Computed values

ordered SrZr$_{0.5}$Ti$_{0.5}$O$_3$ [Fm$\bar{3}$m] by rigid-ion Morse (force field) => energy per atom referenced to the P4/mmm structure -9.69 meV atom⁻¹
Pb2ZrTiO6 [P4/mmm], started as Cmmm by r2SCAN => energy per atom referenced to the P4/mmm structure 0.00 meV atom⁻¹
NaBiTe$_2$ [I4$_1$/amd] by PBE (remark: doubtful: it includes the strain energy of another functional's geometry) => energy per atom referenced to the P4/mmm structure -75.75 meV atom⁻¹
ordered PbHf$_{0.5}$Ti$_{0.5}$O$_3$ [P4mm] by PBEsol+U (remark: doubtful: it includes the strain energy of another functional's geometry) => energy per atom referenced to the P4/mmm structure -28.07 meV atom⁻¹
NiFe [R$\bar{3}$m] by EAM (force field) => energy per atom referenced to the P4/mmm structure 167.2 meV atom⁻¹
NiPt [Pm$\bar{3}$m] by r2SCAN (remark: doubtful: it includes the strain energy of another functional's geometry) => energy per atom referenced to the P4/mmm structure 127.0 meV atom⁻¹
CuIn [Pm$\bar{3}$m] by WC (remark: doubtful: it includes the strain energy of another functional's geometry) => energy per atom referenced to the P4/mmm structure 8.24 meV atom⁻¹
TiW [Cmmm] by PET-OMat-S (machine-learned potential) => energy per atom referenced to the P4/mmm structure -160.3 meV atom⁻¹
Ba2ZrTiO6 [P4/mmm], started as P4mm by PBE (remark: doubtful: it includes the strain energy of another functional's geometry) => energy per atom referenced to the P4/mmm structure 0.08 meV atom⁻¹
ordered CdS$_{0.5}$Se$_{0.5}$ [P4/mmm], input geometry: Pmm2, No. 25 by TPSS => energy per atom referenced to the P4/mmm structure 0.00 meV atom⁻¹
Sr$_2$ZrNbO$_6$ [P4/mmm], P4mm before relaxation by SCAN (remark: doubtful: it includes the strain energy of another functional's geometry) => energy per atom referenced to the P4/mmm structure -0.14 meV atom⁻¹
RuIr [P$\bar{6}$m2] by optB88-vdW (remark: doubtful: it includes the strain energy of another functional's geometry) => energy per atom referenced to the P4/mmm structure 7.37 meV atom⁻¹